We ran GGA-PBEsol on tetragonal molybdenum niobium nitride (MoNbN$_2$) (#141) and found that its D$_{calc}$ is 8.834 g/cm³, its average nearest-neighbor distance ⟨d$_{NN}$⟩ is 2.154 Å, its length of lattice vector a is 4.342 Å, its lattice parameter c is 8.650 Å and its closest interatomic contact involving molybdenum is 2.148 Å.
We ran GGA-PBEsol on monoclinic ZrSnGe$_2$O$_8$ (#10) and found that its D$_{calc}$ is 6.099 g/cm³, its average nearest-neighbor distance ⟨d$_{NN}$⟩ is 1.935 Å, its length of lattice vector a is 4.637 Å, its unit-cell edge length b is 3.061 Å, its lattice parameter c is 9.271 Å and its ∠(a, c) of the conventional cell is 91.08 degrees.
When cubic PbZrO$_3$ (#221) is calculated with GGA-PBEsol, the D$_{calc}$ is 8.101 g/cm³, the average nearest-neighbor distance ⟨d$_{NN}$⟩ is 2.242 Å, the length of lattice vector a is 4.141 Å and the closest interatomic contact involving lead is 2.928 Å. Experiment gives it a density of 7.9826 g/cm³ (cubic perovskite, 520 K, X-ray density from lattice constant) and a = 4.161 Å (cubic perovskite, 520 K).
We ran GGA-PBE on orthorhombic CuInOS (#25) and found that its D$_{calc}$ is 5.284 g/cm³, its average nearest-neighbor distance ⟨d$_{NN}$⟩ is 2.175 Å, its length of lattice vector a is 3.719 Å, its unit-cell edge length b is 3.824 Å, its lattice parameter c is 5.003 Å and its mean distance between the copper site and the 2 closest atoms is 2.197 Å.
We ran GGA-PBE on HfTa2N3 (P-3m1) and found that its D$_{calc}$ is 14.59 g/cm³, its average nearest-neighbor distance ⟨d$_{NN}$⟩ is 2.223 Å, its length of lattice vector a is 3.151 Å, its lattice parameter c is 7.709 Å and its mean distance between the tantalum site and the 6 closest atoms is 2.219 Å.
When BiIn2GaS6 (R3) is calculated with GGA-PBE, the D$_{calc}$ is 5.029 g/cm³, the average nearest-neighbor distance ⟨d$_{NN}$⟩ is 2.548 Å, the length of lattice vector a is 6.668 Å, the lattice parameter c is 18.03 Å and the mean radius of the first coordination shell around the sulfur site is 2.640 Å.
We ran GGA-PBEsol on tetragonal Cu-In compound CuIn (#123) (Cmmm starting structure) and found that its D$_{calc}$ is 8.868 g/cm³, its average nearest-neighbor distance ⟨d$_{NN}$⟩ is 2.817 Å, its length of lattice vector a is 3.005 Å, its lattice parameter c is 3.698 Å and its closest interatomic contact involving copper is 2.817 Å.
We ran GGA-PBE on double perovskite Cs$_2$CuInBr$_6$ and found that its D$_{calc}$ is 4.681 g/cm³, its average nearest-neighbor distance ⟨d$_{NN}$⟩ is 2.942 Å, its length of lattice vector a is 10.94 Å and its mean distance between the copper site and the 6 closest atoms is 2.701 Å.
When cubic Cd-Ag-Zn compound Cd$_2$AgZn (#225) is calculated with GGA-PBE, the D$_{calc}$ is 8.662 g/cm³, the average nearest-neighbor distance ⟨d$_{NN}$⟩ is 2.915 Å, the length of lattice vector a is 6.733 Å and the mean distance between the cadmium site and the 8 closest atoms is 2.915 Å.
When SC16 GaAs (Pa-3) is calculated with GGA-PBE, the D$_{calc}$ is 5.490 g/cm³, the average nearest-neighbor distance ⟨d$_{NN}$⟩ is 2.450 Å, the length of lattice vector a is 7.047 Å and the closest interatomic contact involving gallium is 2.450 Å. Experimentally, GaAs (F-43m) has a density of 5.32 g/cm³ (semi-insulating).
When Al2TeSe (R3m) is calculated with PBE+D3(BJ), the D$_{calc}$ is 3.939 g/cm³, the average nearest-neighbor distance ⟨d$_{NN}$⟩ is 2.549 Å, the length of lattice vector a is 3.903 Å, the lattice parameter c is 24.97 Å and the mean distance between the aluminum site and the 4 closest atoms is 2.565 Å.
When HfZr4C2P3 (R-3m) is calculated with GGA-PBE, the D$_{calc}$ is 6.792 g/cm³, the average nearest-neighbor distance ⟨d$_{NN}$⟩ is 2.472 Å, the length of lattice vector a is 3.522 Å, the lattice parameter c is 45.08 Å and the mean distance between the phosphorus site and the 6 closest atoms is 2.630 Å.
When L10 FePd (#123) is calculated with GGA-PBE, the D$_{calc}$ is 9.740 g/cm³, the average nearest-neighbor distance ⟨d$_{NN}$⟩ is 2.687 Å, the length of lattice vector a is 2.709 Å, the lattice parameter c is 3.770 Å and the closest interatomic contact involving palladium is 2.687 Å. Experiment gives it a = 2.73, c = 3.73 Å (L1_0, small primitive tetragonal cell).
We ran r²SCAN on monoclinic tantalum vanadium niobium oxide (TaVNb$_2$O$_{10}$) (#8) (at 10 GPa) and found that its D$_{calc}$ is 5.870 g/cm³, its average nearest-neighbor distance ⟨d$_{NN}$⟩ is 1.841 Å, its minimum first-shell coordination distance d$_{min}$ of V is 1.704 Å, its d$_{max}$ from V to its first coordination shell is 2.020 Å and its (V − V$_0$)/V$_0$ is -12.09 %.
When 2H-ZnSe is calculated with r2SCAN+D3(BJ), the D$_{calc}$ is 5.356 g/cm³, the average nearest-neighbor distance ⟨d$_{NN}$⟩ is 2.440 Å, the length of lattice vector a is 3.977 Å, the lattice parameter c is 6.536 Å and the closest interatomic contact involving zinc is 2.440 Å. Experiment gives it a density of 5.26 g/cm³ (wurtzite, 300 K) and a = 3.98, c = 6.53 Å (wurtzite).
When tetragonal CrNbTe$_2$O$_{10}$ (#75) is calculated with GGA-PBEsol, the D$_{calc}$ is 5.224 g/cm³, the average nearest-neighbor distance ⟨d$_{NN}$⟩ is 1.814 Å, the lattice parameter c is 3.916 Å and the mean distance between the tellurium site and the 4 closest atoms is 1.948 Å.